Simulation summary

* trigonal CoNiCu (space group P3m1): PET-OMat-S (machine-learned potential) B_0 177 GPa
* trigonal CdSiSb2 (space group P3m1), same cell size and shape as CdSiBi2: r2SCAN meta-GGA density of states within about 0.2 eV of the Fermi energy 0.398 states/eV per atom, Fermi-surface average of v_F 3.625 10⁵ m/s
* SnSe, two-dimensional crystal: DFT (PBEsol) (remark: doubtful: the k-points may have missed a band edge, or a crossing of bands) CBM depth below vacuum 3.48 eV
* MgSnSiO5 (space group Amm2), +0.8% uniaxial strain along [001]: DFT (PBE) average volume per atom 11.5 Å3/atom